Computed values

the isolated neutral Co–I diatomic system (pair energy minus the sum of the isolated-atom energies, lowest state found) was studied in scalar-relativistic CCSD(T) (remark: not checked against measurements), where its interaction energy (0.9 Å apart) equals 258.2 eV, its interaction energy (1 Å apart) equals 158.9 eV, its interaction energy (1.1 Å apart) equals 99.07 eV, its interaction energy (1.2 Å apart) equals 63.98 eV, its interaction energy (1.3 Å apart) equals 41.10 eV and its interaction energy (1.4 Å apart) equals 25.83 eV.
Within B2GP-PLYP-D3(BJ)//ωB97X-D3(BJ), the gas-phase dissociative ionization e⁻ + WOCl4(NCMe) → WCl4(NCMe) + O⁺ + 2 e⁻ (NCMe: acetonitrile) (remark: not checked against measurements) is found to have a thermochemical threshold energy at 0 K of 19.75 eV.
Within r2SCAN with semicore states, an O atom (bonded to 1 In and 2 Ga at 1.84 to 2.22 Å) in amorphous In-Ga-Zn oxide (In:Ga:Zn = 3:1:1) (defect-free, quenched sample 2) (remark: such values missed their lab check; a learned potential made the glass) is found to have a quadrupole coupling C_Q of ¹⁷O of 3.35 MHz.
An O atom (in CH2O2; bonded to H and C; donating an H bond to O) of reacted HCOOH (turned into C2H5O2 (with CH3 from the slab, on Si)) on amorphous SiO2 with 2.1 OSiMe3 and 2.1 OH per nm² (coverage 0.69 per nm²) was studied in r2SCAN+rVV10 (remark: one small patch, and a learned potential made the glass; the surface is metastable, as it has a lower form; other products may be lower), where its bond length O-H equals 0.97 Å, its bond length O-C equals 1.40 Å, its hydrogen-bond length from H to its acceptor (donated to O) equals 2.11 Å and its height above the adsorbate-free surface's top heavy atom equals -0.6 Å.
the gas-phase oxidative addition NbCp(CO)3 + NH3 → NbH(NH2)Cp(CO)3 was studied in ωB97X-D3(BJ), where its Hirshfeld charge on the Nb in the first reactant equals 0.40 e, its N-H distance (reacting bond in the second reactant) equals 1.01 Å, its N-H Mayer bond order (reacting bond in the second reactant) equals 1.00 and its Hirshfeld charge on the N in the second reactant equals -0.33 e.
An unsupported (110) film with a thickness of 0.7 nm, made of cubic tantalum (Ta) [Im-3m] (thickness of 3 atomic planes) was studied in PBEsol + non-self-consistent spin-orbit coupling on rescaled r2SCAN geometries, where its density of states at the Fermi level equals 1.27 states/(eV atom).
Within ωB97X-D3(BJ), the gas-phase oxidative addition Mo(CH2CHCH2)Cp(CO) + CH3OH → MoH(CH2CHCH2)(CH3O)Cp(CO) is found to have a O-H distance (broken bond, in the product) of 2.44 Å, a O-H Mayer bond order (broken bond, in the product) of 0.00, a Mo-O distance (new bond in the product) of 2.05 Å, a Mo-O Mayer bond order (new bond in the product) of 0.72, a Mo-H distance (new bond in the product) of 1.68 Å and a Mo-H Mayer bond order (new bond in the product) of 0.89.
Within DFT (r2SCAN), the (0001) I1 intrinsic stacking fault in hexagonal gallium nitride (GaN) [P63mc] (2% biaxial compressive strain in the plane) is found to have an expansion normal to the fault of 0.003 Å and a step in an electron's potential energy across the fault (going towards the cation face) of -0.067 eV.
Within ωB97M-V/C-PCM//B3LYP-D4, the aqueous cleavage of the Si-O bond of Si(OSi(OH)3)2F-OSi(OH)3 (a cluster model of SiO2) by water (helped by H3PO4) (3 further explicit waters, etchant at 1 mol/L, associative path) (remark: this method missed its lab check) is found to have a Gibbs energy barrier at 25 °C (largest rise from the reactants or any minimum reached first) of 70.0 kJ/mol and a log10 of the Eyring rate per bond in s⁻¹ (25 °C, 1 mol/L of etchant) of 0.5.
interstitial hydrogen in amorphous InGaZnO4 quenched at 270 K/ps (mean over sites, E_F = E_CBM, vs. ½H2) was studied in hybrid DFT (HSE06) (remark: a learned potential made the glass; not checked against measurements; some of its traps are shallow in r2SCAN, and may ionise in a larger cell), where its formation energy (charge -1) equals 0.39 eV.
the gas-phase reaction AlH2(vinyl) → AlH + C2H4 was studied in PBE0-D3(BJ) (remark: not checked against measurements), where its reaction enthalpy at 298 K equals 128.5 kJ/mol and its reaction entropy at 298 K and 1 bar equals 119 J/(mol K).
the dissociation of adsorbed CCHOH into adsorbed CCHO and H on Ru(0001) was studied in rev-vdW-DF2 (remark: not checked against measurements), where its reaction energy (each species adsorbed separately) equals -0.17 eV.
the reaction Mo(PhMe)* → Mo* + PhMe* on Mo(110) was studied in rev-vdW-DF2, where its Mo-C distance in the transition state (breaking bond) equals 3.28 Å, its magnitude of the transition state's imaginary frequency (rigid slab) equals 62 cm-1, its net Bader charge on the adsorbate in the transition state equals -1.14 e and its zero-point correction to the forward barrier equals 0.00 eV.
Within HSE06-D3(BJ)//r2SCAN+rVV10, the reaction RuO4 → RuO4* (in which the surface's Si-N bond parts) at a full inhibitor layer of benzenethiol (bound by PhSH + NH2* → C6H5S* + NH3; 3.4 per nm²) on a-Si3N4 slab terminated by NH2 (4.3 nm⁻²) and NH (4.3 nm⁻²) (simulation cell cross-section 1.16 nm²) (remark: not checked against measurements; from a constrained structure, not a true saddle; its edge-sharing tetrahedra may be unusually reactive; one patch of a glass that a learned potential made; the slab has a lower form) is found to have a transition-state energy (relative to the separated reactants) of 2.00 eV, an activation barrier (from the adsorbed state) of 2.37 eV and a shift of the transition-state energy by the inhibitor (inhibited less uninhibited surface, each at its best site) of 1.45 eV.
Within hybrid DFT (HSE06), In on Nb's site in ferroelectric LiNbO3 [R3c] (remark: a further charge may be stable) is found to have a lowest stable charge of -2 e.
The model's 4 O atoms bonded to two Hf and one Ga in the amorphous HfO2 in a stack of amorphous HfO2 film on amorphous InGaZnO4 was studied in PBEsol on HSE06 geometries (remark: atoms' shifts narrowly missed their lab check; one small model of the interface; the band offset between the layers probably has the wrong sign), where its mean initial-state O 1s binding-energy shift (relative to the mean line inside the amorphous InGaZnO4) equals -0.43 eV, its lowest initial-state O 1s binding-energy shift (relative to the mean line inside the amorphous InGaZnO4) equals -0.70 eV and its highest initial-state O 1s binding-energy shift (relative to the mean line inside the amorphous InGaZnO4) equals 0.00 eV.
Within HSE06 + one-dimensional multiphonon theory, Be_C in 4H-silicon carbide [P63mc] (C k-site, spin moment 0 μB at q = +2, 1 μB at q = +1, not the ground-state structure at q = +1 but a metastable one) (remark: it has rearranged away from the named sites; one charge is never the lowest (negative U); such values missed their lab check badly, and real capture can be far faster) is found to have a direct multiphonon capture cross-section at 300 K (hole capture at charge +1) of 1.4e-21 cm², a direct multiphonon capture cross-section at 150 K (hole capture at charge +1) of 8.5e-23 cm², a direct multiphonon capture cross-section at 450 K (hole capture at charge +1) of 9.9e-21 cm², a direct multiphonon capture coefficient at 300 K (hole capture at charge +1) of 1.3e-14 cm³/s and an activation energy of the capture cross-section near 300 K (hole capture at charge +1) of 0.12 eV.
The reaction O-H* + ZrCl4 → O-ZrCl3* + HCl on amorphous HfO2 film surface with an areal OH density of 6.7/nm² (simulation cell cross-section 1.19 nm²) was studied in rev-vdW-DF2//r2SCAN+rVV10 (remark: r2SCAN+rVV10 missed its lab check on barriers; includes a surface proton's move; one patch of a glass that a learned potential made), where its activation barrier (from the adsorbed state) equals 0.93 eV.
Within B3LYP-D4/C-PCM, the second intermediate in the aqueous cleavage of the Si-N bond of Si(NH2)(OH)2-NHSiH3 (a cluster model of silicon nitride) by H3PO4 (3 further explicit waters, etchant at 1 mol/L, associative path; at this point: adduct) is found to have a Si-N distance (bond to the leaving group) of 1.954 Å.
Within HISS, an O vacancy near the interface of HfO2 on SiO2 on Si(110) (2.2 Å into the amorphous SiO2 from interface 2, the first interface of SiO2 with HfO2, at a site bonded to 1 Hf + 1 Si, Fermi level at the VBM of Si, against O2 molecules) (remark: one site in one model; not checked against measurements) is found to have a formation energy (charge +2) of 7.83 eV, a formation energy (charge +1) of 6.87 eV and a formation energy (charge 0) of 6.43 eV.
The reaction Ni* + TMEDA(g) → Ni(TMEDA)* (TMEDA = tetramethylethylenediamine) at a top Ni atom (originally bonded to 5 Cl) on NiCl2(10-14) surface (1.44 nm^2 surface supercell) was studied in RPBE//r2SCAN+rVV10 (remark: not checked against measurements), where its reaction energy of the ligand's uptake equals -0.04 eV.
Within DFT (r2SCAN), an O atom (bonded to 3 In; to 3 In and 1 Zn without the defect; 2.66 Å from the defect) at an O vacancy holding one H (charge +1; as H on metal; the missing O was bonded to 2 In and 2 Zn; nearest metals Zn at 1.9 Å, In at 2.1 Å, In at 2.9 Å, Zn at 3.1 Å and Ga at 3.1 Å) in a-InGaZnO (In:Ga:Zn = 3:1:2) (remark: not checked against measurements; a learned potential made the glass; without the cell's charged background, about 0.2 eV higher per unit of positive charge; with the core hole its sign may differ) is found to have an initial-state O 1s binding-energy shift (relative to its element's mean in the defect-free film) of -0.57 eV and an initial-state O 1s binding-energy shift (relative to the same atom without the defect) of -0.19 eV.
Within PBE0-D3(BJ)/SMD//B3LYP-D4 with no outer waters and a literature proton hydration energy, the aqueous equilibrium [Ga(C6H5N3)(H2O)5]³⁺ ⇌ [Ga(C6H5N3)(OH)(H2O)4]²⁺ + H⁺ (ligand, in any protonation state: benzotriazole) (remark: the same calculation in ωB97M-V/SMD missed its lab check; the method's mean absolute error on like measurements is 4.1 log units) is found to have a pKa at 25 °C of -1.5.
Within CCSD(T)//ωB97X-D3(BJ), the gas-phase dissociative ionization e⁻ + SiF3Br → SiF2Br⁺ + F + 2 e⁻ (remark: not checked against measurements) is found to have a thermochemical threshold energy at 0 K of 15.25 eV.